{"compound": "In4Se3S", "space_group": "P63mc, No. 186", "method": "r2SCAN+rVV10", "mass per unit volume [g/cm^3]": 5.27, "energy above the lowest-energy combination of other phases [meV/atom]": 8, "cohesive energy per atom [eV atom⁻¹]": 3.38}
{"compound": "BiGeTe2", "space_group": "R-3m", "method": "r2SCAN+rVV10", "mass per unit volume [g/cm^3]": 7.64, "energy above the lowest-energy combination of other phases [meV/atom]": 174, "cohesive energy per atom [eV atom⁻¹]": 2.92, "DOS(EF) [per eV per atom]": 0.51}
{"compound": "Y4AlS3", "space_group": "Pm-3m", "method": "r2SCAN", "mass per unit volume [g/cm^3]": 4.39, "energy above the lowest-energy combination of other phases [meV/atom]": 46, "DOS(EF) [per eV per atom]": 0.25}
{"compound": "Y4CuGa12", "space_group": "Im-3m, No. 229", "method": "r2SCAN", "mass per unit volume [g/cm^3]": 6.62, "energy above the lowest-energy combination of other phases [meV/atom]": 35, "cohesive energy per atom [eV atom⁻¹]": 3.74, "DOS(EF) [per eV per atom]": 0.43}
{"compound": "Cu2MgZrO4", "space_group": "C2/m, No. 12", "method": "r2SCAN", "mass per unit volume [g/cm^3]": 5.05, "energy above the lowest-energy combination of other phases [meV/atom]": 64, "cohesive energy per atom [eV atom⁻¹]": 5.59}
{"compound": "LiBAs", "space_group": "P-3m1", "method": "r2SCAN", "mass per unit volume [g/cm^3]": 3.69, "energy above the lowest-energy combination of other phases [meV/atom]": 322, "cohesive energy per atom [eV atom⁻¹]": 3.68}
{"compound": "KYTe2", "space_group": "R-3m", "method": "r2SCAN", "mass per unit volume [g/cm^3]": 4.46, "energy above the lowest-energy combination of other phases [meV/atom]": -153, "cohesive energy per atom [eV atom⁻¹]": 4.05}
{"compound": "YThGeAs", "space_group": "R3m, No. 160", "method": "r2SCAN+rVV10", "mass per unit volume [g/cm^3]": 7.40, "energy above the lowest-energy combination of other phases [meV/atom]": 32, "cohesive energy per atom [eV atom⁻¹]": 5.79, "DOS(EF) [per eV per atom]": 0.15}
{"compound": "MgHgSb4", "space_group": "F222, No. 22", "method": "r2SCAN+rVV10", "mass per unit volume [g/cm^3]": 6.30, "energy above the lowest-energy combination of other phases [meV/atom]": 72, "cohesive energy per atom [eV atom⁻¹]": 2.35}
{"compound": "HfNb2S9", "space_group": "P21/m, No. 11", "method": "rVV10", "mass per unit volume [g/cm^3]": 4.66, "energy above the lowest-energy combination of other phases [meV/atom]": 41, "DOS(EF) [per eV per atom]": 0.27}
{"compound": "ZnSiN2", "space_group": "I-42d", "method": "r2SCAN", "mass per unit volume [g/cm^3]": 4.93, "energy above the lowest-energy combination of other phases [meV/atom]": 7, "cohesive energy per atom [eV atom⁻¹]": 4.89}
{"compound": "ilmenite NaSbO3", "space_group": "R-3", "method": "r2SCAN", "mass per unit volume [g/cm^3]": 4.95, "cohesive energy per atom [eV atom⁻¹]": 4.19, "experiment": "density 4.95 g/cm³ (brizziite, calculated from X-ray cell)"}
{"compound": "Ti2Te3", "space_group": "P63/mmc, No. 194", "method": "rev-vdW-DF2", "mass per unit volume [g/cm^3]": 6.40, "energy above the lowest-energy combination of other phases [meV/atom]": 64, "DOS(EF) [per eV per atom]": 0.53}
{"compound": "ScGa2Al", "space_group": "P4/mmm, No. 123", "method": "r2SCAN", "mass per unit volume [g/cm^3]": 5.23, "energy above the lowest-energy combination of other phases [meV/atom]": 2, "cohesive energy per atom [eV atom⁻¹]": 3.83, "DOS(EF) [per eV per atom]": 0.37}
{"compound": "RbCuO", "space_group": "R-3c, No. 167", "method": "r2SCAN+U", "mass per unit volume [g/cm^3]": 3.96, "energy above the lowest-energy combination of other phases [meV/atom]": 91}
{"compound": "Zn2GeS4", "space_group": "I-4, No. 82", "method": "r2SCAN", "mass per unit volume [g/cm^3]": 3.81, "energy above the lowest-energy combination of other phases [meV/atom]": 19, "cohesive energy per atom [eV atom⁻¹]": 3.38}